Task: estimate the optB86b-vdW result for BaSe$_{3}$ [No. 63].
Answer: ΔE relative to P$\bar{4}$21m 96.83 meV/atom